Calculated properties

Y₃Te₂Se (C2/m)
functional: PBEsol
V/N: 26.4 A^3/atom

SrRh2Al3 (Cmcm)
functional: r2SCAN
V/N: 18.9 A^3/atom

Ba₃TiIrO₇ (barium titanium iridium oxide) (Cmcm)
functional: r2SCAN
V/N: 14.3 A^3/atom

Pb₁₆Zr₁₅MoO₄₈ (lead zirconium molybdenum oxide) (P1)
functional: r2SCAN
V/N: 14.5 A^3/atom